a-InGaZnO$_4$ functionalized with OH at 6.9 groups/nm², Cl atom (bonded to Ga of the surface) of reacted Si2Cl6 (split into Cl5Si2 (on O) and Cl (on Ga)), coverage 0.86 × 10¹⁴ cm⁻²; r2SCAN ΔSCF on r2SCAN+rVV10 geometries (remark: not checked against measurements; one small patch, and a learned potential made the glass; the surface is metastable, as it has a lower form; other products may be lower); core-level Cl 2p3/2 binding-energy shift (relative to Cl bonded to Si in gaseous Si2Cl6): -2.94 eV; initial-state part of the Cl 2p3/2 shift (relative to Cl bonded to Si in gaseous Si2Cl6): -1.82 eV; final-state (screening) part of the Cl 2p3/2 shift (relative to Cl bonded to Si in gaseous Si2Cl6): -1.12 eV
Si3N4 on the polar faces of GaN, N atom (bonded to 2 Si at 1.64 to 1.66 Å with an angle of 117°; 2.7 Å from the defect's centre; 3.5 Å into the amorphous Si3N4 from the interface at the Ga face (0001) of GaN) at an N vacancy (charge +1; 5.1 Å into the amorphous Si3N4 from the interface at the Ga face (0001) of GaN) in a stack; r2SCAN ΔSCF on HSE06 geometries (remark: atoms' shifts narrowly missed their lab check; one small model of the interface; includes a wider rearrangement of the stack; atoms move off their sites); core-level N 1s binding-energy shift (relative to the same atom without the defect): -1.64 eV
gaseous Bi(SiH3)3, name: tris(silyl)bismuth; binary-encounter-Bethe (BEB) theory on Hartree-Fock orbitals with an ωB97M-V threshold (remark: not checked against measurements); total electron-impact ionization cross section at 10 eV: 0.503 Å²; total electron-impact ionization cross section at 12 eV: 2.00 Å²; total electron-impact ionization cross section at 15 eV: 4.81 Å²; total electron-impact ionization cross section at 20 eV: 9.52 Å²; total electron-impact ionization cross section at 30 eV: 15.4 Å²; total electron-impact ionization cross section at 50 eV: 18.5 Å²
GaP in F-43m, Te on P's site at the coherent twin boundary on (111), a rotation twin, charge +1; r2SCAN (VASP) (remark: not checked against measurements; uncertain by about 0.005 eV from the potential step across the fault); segregation energy (on the site nearest the fault plane, negative if bound, from the side of the polar fault on which the guest's energy is lower): -0.040 eV
the gas-phase dissociation Si2H3 → SiHSiH + H, parent molecule: disilenyl radical; ωB97M-V//ωB97X-D3(BJ) (remark: not checked against measurements); bond dissociation energy at 0 K: 2.03 eV
gas-phase dissociation CuCp(SMe2) → CuCp + Me2S; r2SCAN-D4//ωB97X-D3(BJ) (remark: not checked against measurements); bond dissociation energy at 0 K: 1.97 eV
gaseous Al(NMe2)3, name: tris(dimethylamido)aluminium; ωB97M-V//ωB97X-D3(BJ) (remark: the ion is at best metastable); Al 3p share of the extra electron's orbital in the relaxed anion: 46 %; Al 3s share of the extra electron's orbital in the relaxed anion: 19 %; N 2p share of the extra electron's orbital in the relaxed anion: 13 %; C 2p share of the extra electron's orbital in the relaxed anion: 4 %; share of the extra electron's orbital in the relaxed anion that lies outside the free atoms' occupied shells: 11 %; root-mean-square radius of the extra electron's orbital in the relaxed anion: 2.5 Å
non-crystalline In–Ga–Zn oxide with [In]:[Ga]:[Zn] = 2:1:2, O atom (neighbours Ga at 1.93 Å (which has 5 O), Zn at 1.98 Å (5 O), Zn at 2.00 Å (4 O), In at 2.13 Å (6 O)), quenched, defect-free, sample ID 2, 1 eV broadening applied, energy calibrant: measured ZnO peak; r2SCAN with half a core hole (remark: not checked against measurements; a learned potential made the glass); peak cross-section of the O K-edge absorption (1st of 3 peaks): 1.12 Mb; peak cross-section of the O K-edge absorption (2nd of 3 peaks): 0.91 Mb; peak cross-section of the O K-edge absorption (3rd of 3 peaks): 0.90 Mb
elementary step CH$_3$C(C)CH* + * → CH$_3$CC* + CH* on Mo(110); rev-vdW-DF2 (remark: not checked against measurements); reaction energy (each species adsorbed separately): -0.83 eV
gaseous Mo(CO)2(PF3)⁻, doublet, anion of: dicarbonyl(trifluorophosphine)molybdenum; ωB97X-D3(BJ); Mo-C distance (center to ligand): 1.899 Å; Mo-P distance: 2.188 Å; C-Mo-C angle: 85 degrees; C-Mo-P angle: 83 degrees
amorphous In-Zn oxide (In:Zn = 1:1), O atom (neighbours Zn at 1.98 Å (which has 4 O), Zn at 1.99 Å (4 O), In at 2.12 Å (6 O), In at 2.38 Å (6 O)), defect-free, quenched sample 3; r2SCAN ΔSCF (remark: not checked against measurements; a learned potential made the glass); core-level O 1s binding-energy shift (relative to its element's mean in the defect-free film): -0.06 eV
LiCa$_2$Ge$_3$ in #58, at the r2SCAN equilibrium geometry, lattice constants ordered c < a < b; r2SCAN with spin–orbit coupling; ballistic conductance per area (across the (111) plane): 0.268 ×10¹⁵ S/m²
pristine (100) surface of TiN, reaction InCp → C5H4In* + H* (by C-H scission, with the H going to the surface's N; InCp = (cyclopentadienyl)indium), A = 1.16 nm², P = 10 Pa; transition-state theory on rev-vdW-DF2//r2SCAN+rVV10 (remark: this method missed its lab check on sticking probabilities; its electronic state is in doubt; the product can fall back, so it assumes a further step that takes 1 s; with estimated vibrations); log10 of the net rate per site in s⁻¹, ignoring competing reactions (150 °C): -18.1; log10 of the net rate per site in s⁻¹, ignoring competing reactions (250 °C): -16.9; log10 of the net rate per site in s⁻¹, ignoring competing reactions (350 °C): -16.2; log10 of the net rate per site in s⁻¹, ignoring competing reactions (450 °C): -15.6
bare, unpassivated (110) NiAl, surface Al atom (bonded to 6 Ni and 2 Al, and to F of the adsorbate; 0.3 Å above the adsorbate-free surface's top heavy atom) beside adsorbed atomic F, coverage 1.08 × 10¹⁴ cm⁻²; r2SCAN ΔSCF on r2SCAN+rVV10 geometries (remark: its lab check passed, but had no case like this); core-level Al 2p3/2 binding-energy shift (relative to the substrate's own line): 0.17 eV; initial-state part of the Al 2p3/2 shift (relative to the substrate's own line): 0.04 eV; final-state (screening) part of the Al 2p3/2 shift (relative to the substrate's own line): 0.13 eV
Si–N bond cleavage by HF together with H$_3$O⁺ in the silicon nitride cluster model Si(OH)$_3$-NH$_2$ in aqueous solution, associative route in 1 M pre-associated etchant with 3 extra explicit solvent waters; ωB97M-V/SMD//B3LYP-D4 (remark: this method missed its lab check); electronic energy of the reactant complex relative to the separated reactants: -90.0 kJ/mol; electronic energy of the first transition state relative to the separated reactants (Si-F forms and H transfer): -78.5 kJ/mol; electronic energy of the intermediate relative to the separated reactants (adduct): -143.4 kJ/mol; electronic energy of the second transition state relative to the separated reactants (Si-N breaks and H transfer): -104.4 kJ/mol; electronic energy of the product complex relative to the separated reactants: -183.5 kJ/mol
AlN(0001), with three F for every four top Al atoms; HSE06 ΔSCF on r2SCAN+rVV10 geometries (remark: its lab check passed, but had no case like this; the slab has an unscreened polarization field); core-level N 1s binding energy (interior line, about 5 Å deep, from the vacuum level, calibrated to one measured line): 403.48 eV
TMCS/Ir(111) adsorption system with a bare substrate surface, coverage 0.98 per nm², reacted: split into SiC3H9 (on Ir) and Cl (on Ir), 1 Si-Cl bond opened; r2SCAN+rVV10 (remark: this method missed its lab check; other products may be lower); reactive adsorption energy from the gas (negative if exothermic): -1.43 eV
the gas-phase dissociation AlMe(acac) → Al(acac) + CH3, acac: acetylacetonato; PBE0-D3(BJ)//ωB97X-D3(BJ) (remark: not checked against measurements); bond dissociation energy at 0 K: 1.99 eV
Ge–Si bond cleavage in GeH(GeH$_3$)(SiH$_3$)-SiH$_3$ (a cluster model of SiGe) by F⁻ in aqueous solution, 3 extra explicit H2O, [etchant] = 1 M, direct route, no adduct; ωB97M-V/SMD//B3LYP-D4 (remark: this method missed its lab check); electronic energy of the reactant complex relative to the separated reactants: -24.4 kJ/mol; electronic energy of the first intermediate relative to the separated reactants (with the bond broken and a new group on the center): 108.0 kJ/mol; electronic energy of the second intermediate relative to the separated reactants (with the bond broken and a new group on the center): 105.8 kJ/mol; electronic energy of the third transition state relative to the separated reactants (H transfer): 124.4 kJ/mol; electronic energy of the product complex relative to the separated reactants: 7.8 kJ/mol
porous organosilicate glass (SiCOH) with two methyl groups to three Si (modelled as Si27C18O45H54), one HCl molecule, at one cell's bottleneck, centred 2.63 Å from the nearest atom of the undisturbed glass, closest contact H to O 2.56 Å; rev-vdW-DF2 on r2SCAN+rVV10 geometries (remark: not checked against measurements; the glass is a bond-switching model; a lower path may be missing); barrier to permeation (highest point of the easiest path through the glass, relative to the free gas): -0.17 eV; barrier to diffusion (highest point of the easiest path through the glass, relative to the lowest site): 0.21 eV
clean alpha-Al$_2$O$_3$ (0001), ordered monolayer of the amine C8H19N (R-NH2 → RNH2*, R = octyl), surface density 5.11 molecules per nm², 1 in each cell; BEEF-vdW on rev-vdW-DF2 geometries (remark: this kind of calculation missed its lab check; such changes were mostly too negative); change in work function on coating (the step in the vacuum level, with no band bending): -3.76 eV
ZrO2 in P42/nmc, B on Zr's site; DD-RSH-CAM (remark: this method missed its lab check); transition level above valence band (+3/-1): 2.33 eV; transition level below conduction band (+3/-1): 4.33 eV
short-circuited Ir(001)/BaTiO$_3$(001)/Ir(001) capacitor with a tetragonal P4mm film, 17 cation planes thick, ending in TiO2, fcc Ir strained to fit the film, abrupt single-domain model; r2SCAN+rVV10 (remark: not checked against measurements); out-of-plane strain in the film's middle (relative to the bulk at the same in-plane lattice): -1.0 %; mean out-of-plane polar cation-anion offset in the bulk: 0.14 Å
gas-phase ion-pair formation e⁻ + Mo(NtBu)H2 → Mo(NtBu)H⁺ + H⁻ + e⁻; ωB97M-V//ωB97X-D3(BJ) (remark: not checked against measurements); thermochemical threshold energy at 0 K: 8.59 eV